First-principles data

1. LiGeTaO5 (C2/c), (11-2) surface, ending in O over O and Li: r2SCAN computed surface bandgap Eg 4.21 eV
2. orthorhombic distrontium silicide (Pnma), (1 0 1) slab, SrSi termination above Sr: r2SCAN computed surface bandgap Eg 0.23 eV
3. LuBiO4 (C2/c), (0 2 1) slab, half a layer of O termination above half a layer of O and O: r2SCAN computed surface bandgap Eg 0.56 eV
4. Ba2LaAg5S6 (C2/m), (010) surface, ending in Ba2LaAg5S6 over Ba2LaAg5S6: r2SCAN computed surface bandgap Eg 1.70 eV
5. NaLi3BaB6O12 (R-3), (10-11) slab, O termination above Li, B, O, O and 2 O: r2SCAN computed surface bandgap Eg 3.97 eV
6. lithium tetrachloroaluminate (P21/c), (1 0 0) slab, Cl termination above Cl and Al: r2SCAN computed surface bandgap Eg 6.04 eV
7. CsSi(P2O7)F (P21), (10-1) surface, ending in F over Si, O and CsO2: r2SCAN computed surface bandgap Eg 5.20 eV
8. tripotassium hydrogen diselenate (C2/c), (1 0 0) slab, K termination above 2 O: r2SCAN computed surface bandgap Eg 4.49 eV
9. orthorhombic cadmium diphosphide, (1 0 0) slab, Cd termination above P: r2SCAN computed surface bandgap Eg 1.63 eV
10. C18H20CuN4O6 (P-1), (1 -1 1) slab, H termination above OH4: r2SCAN+rVV10 computed surface bandgap Eg 1.53 eV
11. alpha-copper pyrophosphate (C2/c), (1 1 0) slab, 3 O termination above Cu: r2SCAN computed surface bandgap Eg 0.94 eV
12. GdScS3 (Pnma), (1 2 1) slab, S termination above 2 S: r2SCAN computed surface bandgap Eg 1.91 eV